First-principles data

| Formula | Space group | Method | Cell volume per atom [Å3/atom] |
|---|---|---|---|
| tetragonal NaRu₂Ge₂ | I4/mmm | r²SCAN | 17.6 |
| hexagonal NaPuF₄ | P-6 | r²SCAN | 13.4 |
| monoclinic YHf₂NbO₈ | Cm | r²SCAN | 11.8 |
| trigonal (PSCl₃)(SCl₃)(PCl₆) | P3 | r2SCAN+D4 | 27.3 |